DFT results

hydroxylated (-111) surface of monoclinic HfO2 with 2.3 terminal OH/nm² and 2.3 bridging OH/nm², band of the bend of OH bonded to two Hf (the higher in wavenumber of 2 such; one mode per cell) at the reacting site before the step OH* + aniline → NHPh* + H2O, 1.3 nm² per periodic cell / r²SCAN+rVV10 (remark: not checked against measurements) / IR intensity per cell with the field normal to the surface 0.4 km/mol
amorphous SiO2 surface model (OH coverage = 4.1 nm⁻²), band of the rock of CH3 bonded to N (mixed with the antisymmetric deformation of CH3 bonded to N; the highest in wavenumber of 4 such; one mode per cell) at the reacting site after the step O-H* + O-Hf(C5H5)(NMe2)2* → (O)2Hf(C5H5)(NMe2)* + HNMe2 (earlier: HfCp(NMe2)3 binds at O-H and loses NMe2 as HNMe2), 1.5 nm² per periodic cell / DFT (PBEsol) (remark: not checked against measurements; one small patch, and a learned potential made the glass; the product may have lower forms) / IR intensity per cell with the field normal to the surface 1.5 km/mol